NpPt [Cmcm], (010) surface, 20.6 Å film by LDA => total magnetic moment per atom 1.96 μB/atom
Ir3Co [I4/mmm], (100) surface, 7.5 Å film by r2SCAN => total magnetic moment per atom 0.76 μB/atom
rhombohedral CoFe3Mn3 [No. 160] by r2SCAN (remark: not the ground state) => total magnetic moment per atom 3.05 μB/atom
Pu2O2ICl [P4mm] by PBEsol+U => total magnetic moment per atom 1.67 μB/atom
hexagonal ZnCo3 (11-20) surface [No. 187], 5.0 Å film by HSE06 (remark: doubtful: the cells may be in different spin or electronic states, so their differences needn't come from the stated change) => total magnetic moment per atom 1.46 μB/atom
tetragonal FeVTa2 [No. 123] by PBEsol => total magnetic moment per atom 0.05 μB/atom
monoclinic Mo2UO6 [No. 12] by PBEsol => total magnetic moment per atom 0.20 μB/atom
Fe2PtAu [P4/mmm] by HSE06 => total magnetic moment per atom 1.70 μB/atom
monoclinic Cd4Al2Fe [No. 12] by mBEEF => total magnetic moment per atom 0.26 μB/atom
InTi2Hf3, slab model of the (010) surface, about 13 Å thick ({110} on the underlying tetragonal axes), with Mn for the outermost Ti by r2SCAN => total magnetic moment per atom 0.50 μB/atom
hexagonal Al3CrLa2 (10-10) surface [No. 194], 14.8 Å film by r2SCAN => total magnetic moment per atom 0.53 μB/atom
orthorhombic Ti3WO8 (001) surface [No. 71], 10.0 Å film by PBEsol => total magnetic moment per atom 0.08 μB/atom
monoclinic VHf2S4Se2 [No. 12], atomically thin sheet, 2 layers by HSE06+D3(BJ) => total magnetic moment per atom 0.11 μB/atom
monoclinic Ni4PdFe (100) surface [No. 12], 7.5 Å film by HSE06 => total magnetic moment per atom 1.16 μB/atom
monoclinic Al7Co2Fe2 [No. 12] by LDA => total magnetic moment per atom 0.29 μB/atom
TaMn4Al3 [P4/mmm] by r2SCAN => total magnetic moment per atom 1.39 μB/atom